Computed values

We ran r2SCAN+rVV10 on a (10$\bar{1}$7) slab of rhombohedral Li$_2$BaMg$_2$GeTe$_2$ (#166) and found that its surface energy is 0.55 J/m^2.
When the (110) surface of Ba3Y2Si3O12 (Ia-3d) is calculated with r²SCAN (remark: may be polar), the surface energy is 1.64 J/m^2.
We ran r²SCAN on scheelite-type EuWO$_4$ and found that its formation energy from the elements is -2.86 eV/atom.
When Tl8Al4Si2Te3Se11 (P1) is calculated with r2SCAN+rVV10, the ρ$_{calc}$ is 6.45 g/cm^3, the signed distance to the hull of all other phases (positive above) is 3 meV per atom and the atomization energy per atom is 3.55 eV/atom.
We ran r²SCAN on a (100) slab of cubic YMgCu$_4$ (#216) and found that its workfunction is 3.84 eV.
When triclinic GdBi$_{31}$O$_{16}$Se$_{32}$ (#1) is calculated with r2SCAN+rVV10, the elastic shear modulus is 22 GPa and the E-modulus is 59 GPa.
We ran DD-r2SCANH on brannerite-type MgV$_2$O$_6$ and found that its calculated E$_{gap}$ is 4.83 eV.
When orthorhombic CrTa$_2$O$_8$ (#62) is calculated with HSE, the calculated E$_{gap}$ is 2.77 eV.
When tetragonal Cs$_2$CaSiTe$_4$ (#121) is calculated with r2SCAN+rVV10, the V/N is 39.3 Å³ per atom.
When a (001) slab of tetragonal Cs$_2$BaTa$_2$O$_7$ (#139) is calculated with r2SCAN+rVV10, the ionization potential (IP) is 3.29 eV.
We ran r²SCAN on a (100) slab of monoclinic Cu$_2$ZnSiSe$_2$S$_2$ (#5) and found that its surface energy is 0.43 J/m^2.
When orthorhombic Ba$_2$Ca$_2$Cu$_2$Ga$_2$O$_6$SeS (#51) is calculated with HSE06+D3, the calculated E$_{gap}$ is 1.84 eV.
We ran the study of a defect (r2SCAN+rVV10, against HSE06's band edges, with one trapped carrier's self-interaction removed) on a Li dopant on a Be site in orthorhombic Be$_3$(SH)$_2$Se$_2$ (#43) and found that its ΔE$_f$ of the defect at midgap under optimal growth conditions for its formation is -0.14 eV.
We ran r²SCAN on monoclinic Hf$_3$AlC$_2$ (#12) and found that its elastic shear modulus is 134 GPa and its E-modulus is 319 GPa.
When MnRh2Ga2Al2 (R-3m) is calculated with r²SCAN, the bulk modulus K is 147 GPa.
We ran r²SCAN on monoclinic SnGe$_2$O$_6$ (#15) and found that its magnetic moment per atom is 0.00 μB per atom.
We ran r²SCAN on a (20$\bar{1}$) slab of monoclinic Cu$_7$ZnTa$_7$TcN$_{16}$ (#12) (remark: may be polar) and found that its surface energy is 1.10 J/m^2.
We ran r²SCAN on AgPdO2 (Pmmm) and found that its V/N is 13.6 Å³ per atom.
When orthorhombic BiGaS$_3$ (#54) is calculated with r2SCAN+rVV10, the ρ$_{calc}$ is 5.13 g/cm^3 and the atomization energy per atom is 3.50 eV/atom.
We ran HSE on monoclinic BiSbSiO$_5$ (#4) and found that its calculated E$_{gap}$ is 4.68 eV.
When cubic SnGeClF$_3$ (#198) is calculated with HSE, the calculated E$_{gap}$ is 4.77 eV.
We ran r2SCAN+rVV10, calibrated on trigonal SnSbSe$_2$S$_2$ (#164) (element: Sb) and found that its δ$_{IS}$(¹²¹Sb) is -3.81 mm/s.
When triclinic KNaSbAsF$_{10}$ (#2) is calculated with r2SCAN+rVV10, the V/N is 15.3 Å³ per atom.
Experiment gives the (110) surface of ZnTe (F-43m) a surface energy of 0.56 J/m² ((110) face, fracture energy, fracture experiments). We ran r²SCAN on a (110) slab of sphalerite ZnTe and found that its surface energy is 0.32 J/m^2.
When the (100) surface of CaMg3Cd4Ge8N16 (P1) (against: water) is calculated with band alignment (HSE06, as a correction to r2SCAN+rVV10) (remark: from the mean of two faces 0.7 eV apart), the height of the HSE06 conduction band edge above the water reduction level at pH 7 is 1.02 eV, the OER driving force of photogenerated holes at pH 7 from HSE06 is 0.81 eV and the HSE06 limiting driving force for water splitting at pH 7 on the most stable surface is 0.81 eV.
We ran a search for surface states (r2SCAN) on orthorhombic ordered Ga$_{0.5}$Al$_{0.5}$As (#33) (remark: may differ on a face or cut of like energy) and found that its calculated energy range of the band gap covered by surface states is 0.19 eV, its calculated extent of occupied surface states into the band gap is 0.00 eV and its calculated extent of unoccupied surface states into the band gap is 0.19 eV.
We ran HSE on NaPaO3 (Pnma) and found that its calculated E$_{gap}$ is 5.08 eV.
When a (11$\bar{2}$1) slab of hexagonal MnNiGe (#189) (slab: large) is calculated with RPBE, the DFT-RPBE adsorption energy E$_{ads}$ of H is -0.46 eV.
We ran r2SCAN+rVV10 on a (100) slab of orthorhombic Ra$_2$Ga$_2$Se$_5$ (#61) (another cut of the same face) and found that its surface energy is 0.47 J/m^2.
We ran r2SCAN (on a learned potential's structures, which DFT didn't relax again where its forces were small, with any size correction from that potential's own relaxations) on orthorhombic GaAlTiO$_5$ (#62) (ion: H, by: interstitial, directions: 1) and found that its hydrogen interstitial migration energy along the most favorable pathway is 0.22 eV.
When trigonal Na$_3$Bi$_3$Se$_4$S$_2$ (#164) is calculated with G0W0@r2SCAN (with r2SCAN's spin-orbit coupling added), the calculated G0W0+SOC direct band gap is 1.32 eV and the calculated ΔE$_g$ (direct minus fundamental, SOC-corrected G0W0) is 0.20 eV.
We ran r2SCAN-L on monoclinic La$_4$Y$_2$O$_9$ (#12) (element: O) and found that its mean ¹⁷O shielding slope Δ⟨σ⟩/(ΔV/V) is -0.47 ppm per % and its maximum ¹⁷O magnetic shielding span (σ$_{33}$ − σ$_{11}$) is 404 ppm.